Computed values

At the r2SCAN+rVV10//rev-vdW-DF2 level, an adlayer of SiF on Ir(100) (1.19 nm² cell) (remark: at best metastable in rev-vdW-DF2; a forced packing, past saturation) shows an average formation energy ΔE_form per adsorbed species at 14.3 adsorbates/nm², with gaseous HF, SiH4 and H2 as references of -2.90 eV. At the PBE0-D3(BJ)//ωB97X-D3(BJ) level, the reactant complex of the gas-phase protolysis Rh(hfac)(CO)2 + (CH3)2NNH2 → Rh(CH3N(CH3)NH)(CO)2 + Hhfac (singlet; Hhfac: hexafluoroacetylacetone (enol), hfac: hexafluoroacetylacetonate) (remark: not checked against measurements) shows a relative enthalpy at 298 K (vs. separated reactants) of -29.4 kJ/mol. At the G0W0@ωB97X-D3(BJ)//ωB97X-D3(BJ) level, gaseous SeCl(NiPr2) (name: chloro(diisopropylamido)selenium) (remark: not checked against measurements) shows an IE of occupied level 15, numbered from the top with degenerate levels merged of 20.2 eV, an IE of occupied level 16, numbered from the top with degenerate levels merged of 21.2 eV, an IE of occupied level 17, numbered from the top with degenerate levels merged of 22.6 eV, an IE of occupied level 18, numbered from the top with degenerate levels merged of 23.9 eV, an IE of occupied level 19, numbered from the top with degenerate levels merged of 25.0 eV and an IE of occupied level 20, numbered from the top with degenerate levels merged of 25.3 eV. At the rev-vdW-DF2 level, N2H4 adsorbed on Ru(10-15) precovered with p-cymene at 0.6 molecules per nm² (1.69 nm² cell, cymene: p-cymene) (remark: this method missed its lab check on clean surfaces; the search may have missed a lower arrangement of the layer; the clean surface's cell may differ in width) shows a change in adsorption energy relative to the clean surface (positive = weaker binding) of 0.13 eV.